* pyrite-type PdN₂ [Pa-3], substitutional chromium on the palladium site (Cr_Pd), on 1 of 16 sublattice sites: r²SCAN+rVV10 (remark: doubtful: the moment doesn't fit the electron count, so bands are partly filled on this k-mesh) net spin moment of the cell 3.407 μB, largest spin moment on one atom 2.745 μB
* Mg₂AuSn [P4/mmm], (110) slab, film thickness 11.5 Å: PBEsol work function 4.0 eV
* epsilon-Ti₂N, (101) slab, film thickness 5.1 Å: HSE06 work function 2.9 eV
* Zn₄Sn₂SiGeN₈ [Pm]: PET-OMAD-S (machine-learned potential) shear modulus (Hill average) 78.90 GPa, Young's modulus (Hill average) 203.8 GPa, highest zone-centre vibration of the computed cell 790.3 cm⁻¹, Poisson's ratio (Hill average) 0.292, longitudinal speed of sound in a polycrystal 6.604 km/s, transverse speed of sound in a polycrystal 3.581 km/s